Q: What does PBEsol give for Ru5Cu3 intermetallic (Im-3m)?
A: The N(E) within ~0.2 eV of EF is 1.527 states/eV per atom, the DOS spin polarization near EF is 45.24 % and the max. atomic spin moment ms is 1.109 μ_B.

Q: What does PBEsol give for GeIr2Pt2Si3 (Pm) (cell parameters taken from Pt2Ni2GeSi3)?
A: The N(E) within ~0.2 eV of EF is 0.148 states/eV per atom.

Task: estimate the PBEsol result for Ir4SiGe3 (Pm).
Answer: N(E) within ~0.2 eV of EF 0.529 states/eV per atom

Experiment gives unstrained Fe0.6Ni0.4 (alloy, Fm-3m) an ordered moment of 2.44 μB (polycrystal, for Fe, 298 K, disordered, neutron scattering).
Q: What does PBE give for Fe3Ni2 intermetallic (P4/mmm) (under biaxial strain of -0.75% in the (100) plane)?
A: The N(E) within ~0.2 eV of EF is 0.688 states/eV per atom, the DOS spin polarization near EF is -37.66 %, the max. atomic spin moment ms is 2.621 μ_B, the E(ε) − E(0) is 1.742 meV atom⁻¹ and the average in-plane normal stress (+ tensile, − compressive) is -3.097 GPa.

Task: estimate the WC result for NiAl3 (R-3m) (+1.5% uniaxial strain along [0001], other dimensions held).
Answer: N(E) within ~0.2 eV of EF 0.339 states/eV per atom and mean Fermi velocity ⟨vF⟩ 6.593 10⁵ m/s

Task: estimate the PBE+D3 result for CMg6NZn2 (P4/mmm).
Answer: N(E) within ~0.2 eV of EF 0.330 states/eV per atom

Task: estimate the LDA result for gold boride (Au2B3) (P6_3/mmc) (remark: doubtful).
Answer: N(E) within ~0.2 eV of EF 0.303 states/eV per atom

Q: What does TPSS give for TaVWN3 (Amm2) (+2.4% uniaxial strain along [001])?
A: The N(E) within ~0.2 eV of EF is 0.444 states/eV per atom.

Q: What does SCAN give for cobalt palladium silicide (Co3PdSi4) (R3)?
A: The N(E) within ~0.2 eV of EF is 0.418 states/eV per atom.

Task: estimate the revTPSS result for zirconium carbide (ZrC2) (I4_1/amd).
Answer: N(E) within ~0.2 eV of EF 0.597 states/eV per atom

Task: estimate the rev-vdW-DF2 result for copper dialuminide (CuAl2) (I4/mmm) (under biaxial strain of +2.4% in the (001) plane).
Answer: N(E) within ~0.2 eV of EF 0.371 states/eV per atom and mean Fermi velocity ⟨vF⟩ 10.97 10⁵ m/s

Q: What does PBEsol give for a two-dimensional (2D) nanosheet of SSeTi (cell parameters taken from MoSSe)?
A: The N(E) within ~0.2 eV of EF is 0.448 states/eV per atom.

Task: estimate the r2SCAN result for Bi3In3SbTl (Amm2).
Answer: N(E) within ~0.2 eV of EF 0.302 states/eV per atom

Q: What does PBE give for FeKSSe (Cc) (under biaxial strain of +1.2% in the (001) plane) (remark: not the ground state)?
A: The N(E) within ~0.2 eV of EF is 0.513 states/eV per atom, the DOS spin polarization near EF is 49.03 %, the max. atomic spin moment ms is 2.207 μ_B, the E(ε) − E(0) is 0.636 meV atom⁻¹ and the average in-plane normal stress (+ tensile, − compressive) is 0.358 GPa.

Task: estimate the r2SCAN result for tantalum niobium carbide (Ta3NbC4) (I4/mmm).
Answer: N(E) within ~0.2 eV of EF 0.302 states/eV per atom

Task: estimate the r²SCAN+D3(BJ)-ATM+SOC result for ReSTe (P6_3mc).
Answer: N(E) within ~0.2 eV of EF 0.775 states/eV per atom, arithmetic mean of the Voigt and Reuss shear moduli 21.49 GPa, E_VRH 54.60 GPa, C11 88.03 GPa, C12 14.80 GPa and C13 27.39 GPa